Simulation summary

When the gas-phase reaction TiCp2Et2 → TiCp2HEt + C2H4 is calculated with PBE0-D3(BJ), the magnitude of the transition state's imaginary frequency is 112 cm-1, the C-H distance in the transition state (breaking bond) is 2.133 Å, the Ti-C distance in the transition state (breaking bond) is 3.113 Å and the Ti-H distance in the transition state (forming bond) is 1.672 Å.
When the gas-phase reaction ZrI4 + NH3 → ZrI3(NH2) + HI is calculated with PBE0-D3(BJ), the magnitude of the transition state's imaginary frequency is 418 cm-1, the N-H distance in the transition state (breaking bond) is 1.516 Å, the Zr-I distance in the transition state (breaking bond) is 3.950 Å, the I-H distance in the transition state (forming bond) is 1.765 Å and the Zr-N distance in the transition state (forming bond) is 2.066 Å.
We ran PBE0-D3(BJ) on the gas-phase reaction TiCp2Me2 + H2O → TiCp2Me(OH) + CH4 and found that its magnitude of the transition state's imaginary frequency is 1065 cm-1, its O-H distance in the transition state (breaking bond) is 1.193 Å, its Ti-C distance in the transition state (breaking bond) is 2.495 Å, its C-H distance in the transition state (forming bond) is 1.387 Å and its Ti-O distance in the transition state (forming bond) is 2.259 Å.
We ran PBE0-D3(BJ) on the gas-phase reaction HfCp(NMe2)3 + H2O → HfCp(NMe2)2(OH) + HNMe2 and found that its magnitude of the transition state's imaginary frequency is 267 cm-1, its O-H distance in the transition state (breaking bond) is 1.077 Å, its Hf-N distance in the transition state (breaking bond) is 2.243 Å, its N-H distance in the transition state (forming bond) is 1.475 Å and its Hf-O distance in the transition state (forming bond) is 2.387 Å.
When the gas-phase reaction Ti(NMe2)3(NiPr2) → Ti(NHiPr)(NMe2)3 + propene is calculated with PBE0-D3(BJ), the magnitude of the transition state's imaginary frequency is 854 cm-1, the C-H distance in the transition state (breaking bond) is 1.731 Å, the N-C distance in the transition state (breaking bond) is 1.561 Å and the N-H distance in the transition state (forming bond) is 1.135 Å.
We ran PBE0-D3(BJ) on the gas-phase reaction Si(nPr)(OMe)3 + HF → SiF(OMe)3 + C3H8 and found that its magnitude of the transition state's imaginary frequency is 837 cm-1, its F-H distance in the transition state (breaking bond) is 1.228 Å, its Si-C distance in the transition state (breaking bond) is 2.102 Å, its C-H distance in the transition state (forming bond) is 1.303 Å and its Si-F distance in the transition state (forming bond) is 2.016 Å.
When the gas-phase reaction ZnCl(O2CH) → ZnHCl + CO2 is calculated with PBE0-D3(BJ), the magnitude of the transition state's imaginary frequency is 481 cm-1, the C-H distance in the transition state (breaking bond) is 1.477 Å, the Zn-O distance in the transition state (breaking bond) is 3.406 Å and the Zn-H distance in the transition state (forming bond) is 1.668 Å.
We ran PBE0-D3(BJ) on the gas-phase reaction Zr(NMe2)3(NiPr2) → Zr(NHiPr)(NMe2)3 + propene and found that its magnitude of the transition state's imaginary frequency is 1164 cm-1, its C-H distance in the transition state (breaking bond) is 1.631 Å, its N-C distance in the transition state (breaking bond) is 1.526 Å and its N-H distance in the transition state (forming bond) is 1.176 Å.
When the gas-phase reaction MoH6 + NH3 → MoH5(NH2) + H2 is calculated with PBE0-D3(BJ), the magnitude of the transition state's imaginary frequency is 1037 cm-1, the N-H distance in the transition state (breaking bond) is 1.460 Å, the Mo-H distance in the transition state (breaking bond) is 1.760 Å, the H-H distance in the transition state (forming bond) is 1.004 Å and the Mo-N distance in the transition state (forming bond) is 2.088 Å.
When the gas-phase reaction SiCl3OCH3 → SiHCl3 + HCHO is calculated with PBE0-D3(BJ), the magnitude of the transition state's imaginary frequency is 482 cm-1, the C-H distance in the transition state (breaking bond) is 1.579 Å, the Si-O distance in the transition state (breaking bond) is 2.081 Å and the Si-H distance in the transition state (forming bond) is 1.556 Å.
We ran PBE0-D3(BJ) on the gas-phase reaction La(NEtMe)3 → LaH(NEtMe)2 + MeN=CHMe and found that its magnitude of the transition state's imaginary frequency is 145 cm-1, its C-H distance in the transition state (breaking bond) is 2.331 Å, its La-N distance in the transition state (breaking bond) is 2.583 Å and its La-H distance in the transition state (forming bond) is 2.211 Å.
When the gas-phase reaction P(nPr)3 → PH(nPr)2 + propene is calculated with PBE0-D3(BJ), the magnitude of the transition state's imaginary frequency is 1232 cm-1, the C-H distance in the transition state (breaking bond) is 1.646 Å, the P-C distance in the transition state (breaking bond) is 2.169 Å and the P-H distance in the transition state (forming bond) is 1.561 Å.